## HfZrO4 (HZO) in Pc, Mn substitutional on Hf (Mn_Hf), polar orthorhombic phase, Hf and Zr in alternate (001) planes, charge 0, spin 3/2, about C1 symmetry, nucleus: Zr with 7 O at 2.03 to 2.31 Å, 3.38 Å from the atom with the most spin
PBEsol on HSE06 geometries results
remark: not checked against measurements
⁹¹Zr quadrupole coupling constant CQ: -25.9 MHz

## CoFe (equiatomic iron-cobalt) in Pm-3m, in tension along [110], other stresses relaxed
GGA-PBEsol results
lowest normal-mode frequency of a small supercell at tensile strain ε = 10% (centre-of-mass translations omitted, negative for an unstable mode): 2.95 THz
lowest normal-mode frequency of a small supercell at tensile strain ε = 12.5% (centre-of-mass translations omitted, negative for an unstable mode): 2.15 THz

## otherwise H-terminated Si(001)-2×1, band of the antisymmetric As-H stretch of AsH2 bonded to Ge (one mode per cell) at the reacting site after the step AsH3(g) → AsH2* + H* (at the two atoms of one dimer (bare Ge and bare Ge)), 2.4 nm² cell
r²SCAN+rVV10 results
remark: not checked against measurements; the product may have lower forms
IR intensity per cell with the field normal to the surface: 5.0 km/mol

## monoclinic hafnia, W substitutional on Hf neighboring an Al substitutional on Hf (W_Hf–Al_Hf), charge -1, spin 1, about C1 symmetry, nucleus: Al with 6 O at 1.85 to 2.12 Å, part of the defect, 3.35 Å from the atom with the most spin
PBEsol on HSE06 geometries results
remark: the sign means little, as η is near 1
quadrupole coupling constant CQ(²⁷Al): 2.53 MHz

## the reaction Mo(CH3C(O)CC(CH3)O)(acac)* → Mo(acac)* + CH3C(O)CC(CH3)O* on Mo(110) precovered with 11.4 O per nm², 1.75 nm² cell, acac: acetylacetonate
RPBE//rev-vdW-DF2 results
remark: the layer rearranges into a higher form than its reference, and a lower one may exist; an adsorbed state may be short-lived; the layer has a lower arrangement that the search missed; the barrier may be too low, as DFT didn't follow the whole path
activation barrier relative to the adsorbed reactant: 1.22 eV

## amorphous SiO2 with a surface OH density of 4.1 nm⁻², band of the Si-O stretch of O bonded to Hf and Si (mixed with the symmetric Hf-O stretch of O bonded to Hf and Si; motion of the slab's own bonds; the higher in wavenumber of 2 such; one mode per cell) at the reacting site before the step (O)2HfCl2* + H2O → (O)2HfCl(OH)* + HCl (earlier: HfCl4 binds at O-H and loses Cl as HCl, then the grafted group loses Cl as HCl to another O-H), 1.5 nm² cell
rev-vdW-DF2 results
remark: one small patch, and a learned potential made the glass
mean bond distance of the stretching bonds: 1.609 angstrom

## Re segregant at the Ti-terminated Cu(111)/TiN(111) coincidence interface, substituting on the most compressed Cu site, one solute atom per 0.66 nm², matched at 4:3 surface cells, rotated by 30°, TiN strained by -2.4% and -2.4%
r²SCAN results
remark: not checked against measurements; an idealized interface, with no sites tried inside the TiN
E_seg vs. substitutional solute in bulk Cu (E_seg < 0: segregation favored): -0.20 eV

## Bi3SbTe6 in R-3m, interstitial Ta atom (Ta_i), an ordered alloy
r²SCAN+rVV10 results
Bader charge on Ta for defect charge state q = +5: 1.49 e
Bader charge on Ta for defect charge state q = +1: 1.16 e

## Si–O bond scission of Si(CH3)2–O by aqueous HF in cyclic Si(CH3)2O(SiH2O) (cluster model for a low-dielectric-constant organosilicate), 3 further explicit waters, etchant at 1 mol/L, associative path
DLPNO-CCSD(T)/CBS//B3LYP-D4 plus ωB97M-V/SMD solvation results
remark: this method missed its lab check; the change with temperature is unreliable; a structure keeps a stray imaginary mode
per-bond log10 TST rate (rate in s⁻¹) for 1 M etchant at T = 80 °C: 5.1

## rutile titania in P42/mnm, Mg substitutional on Ti (Mg_Ti), net spin 1 μB at charge -1 and 0 μB at charge -2
HISS results
remark: one charge is never the lowest (negative U); depends on the cell's size; such barriers missed their lab check, and real ones can be far lower
classical electron-capture energy barrier from the crossing of the configuration-coordinate curves, initial charge -1: 0.52 eV

## amorphous oxide with a metal composition of In:Ga:Zn = 4:1:1, Zn atom (bonded to 4 O; 3.93 Å from the defect) at an O vacancy holding two H (charge 0; as two H on metals; the missing O was bonded to 3 In; nearest metals In at 2.1 Å, In at 2.2 Å, In at 2.2 Å, In at 3.0 Å and In at 3.4 Å)
LAK on r²SCAN geometries results
remark: such values missed their lab check; a learned potential made the glass
C_Q (e²qQ/h) of ⁶⁷Zn: -18.3 MHz

## hydroxylated monoclinic ZrO2(-111) surface (4.5 bridging OH/nm²), surface Zr atom (bonded to 6 O, and to N of the adsorbate; 1.1 Å below the adsorbate-free surface's top heavy atom) beside intact adsorbed Hf(NMe2)4, coverage 0.75 per nm²
r²SCAN+rVV10 results
remark: a bond of the surface opens
d_min(Zr–O): 2.11 angstrom
largest bond length d(Zr–O): 2.29 angstrom
Zr–N bond length to the adsorbate: 2.43 angstrom

## H-decorated V_O near the interface between the (001) face of monoclinic HfO2 and amorphous SiO2, 0.7 Å into the monoclinic HfO2 from interface 1
HSE results
remark: one site in one model; the passivant doesn't stay bonded at the defect; includes a wider rearrangement of the stack; its depth differs with its charge; this method missed its lab check
thermodynamic transition level ε(+3/+1) referenced to the valence band maximum of monoclinic HfO2: 3.25 eV

## reaction Ni(Me-amd)2* + H* → Ni(Me-amd)* + HMe-amd* on Al/Ni-terminated NiAl(110) precovered with 11.0 H per nm², 1.64 nm² cell, HMe-amd: N,N'-dimethylacetamidine, Me-amd: N,N'-dimethylacetamidinate
harmonic transition-state theory on optB88-vdW//rev-vdW-DF2 results
remark: the same calculation in rev-vdW-DF2 missed its lab check on clean surfaces' barriers; the barrier may be far too high, as the path may not begin at the reactant's lowest pose; the surface itself rearranges; the layer rearranges into a higher form than its reference, and a lower one may exist; the path's real top is probably higher; the barrier may be too low, as DFT didn't follow the whole path; a lower path may have been missed; only an estimate, as no saddle converged; may be too fast, as any rise to the separated fragments isn't counted
common logarithm of the rate constant of the forward reaction in s⁻¹ per site, at 200 °C and unit coverages: -13.2
common logarithm of the rate constant of the forward reaction in s⁻¹ per site, at 300 °C and unit coverages: -8.5
common logarithm of the rate constant of the forward reaction in s⁻¹ per site, at 400 °C and unit coverages: -5.2

## bare RuO2(110) surface, ordered monolayer of the sulfonic acid C8H18O3S (R-SO3H → RSO3* + H*, R = octyl, H* on a surface anion), 3.4 molecules per nm², 2 per cell
BEEF-vdW on rev-vdW-DF2 geometries results
remark: not checked against measurements; r2SCAN+rVV10's magnetism here may be an artefact
substrate work function before coating: 5.79 eV

## Ti5Si3 (pentatitanium trisilicide) in P63/mcm, vanadium interstitial migration
optB86b-vdW on r²SCAN geometries results
magnetic moment of V at the transition state: 0 Bohr magnetons